DFT results

amorphous-phase InGaZnO₄, O atom (bonded to 1 In and 2 Ga; 2.57 Å from the defect) at interstitial H (charge -1; as H on metal; nearest metals Zn at 1.7 Å, Ga at 1.9 Å, In at 3.0 Å, In at 3.3 Å and Zn at 3.4 Å) by HSE06 on r2SCAN geometries (remark: such values missed their lab check; a learned potential made the glass; usually not the lowest form at this charge) -> ¹⁷O quadrupolar coupling constant C_Q 6.03 MHz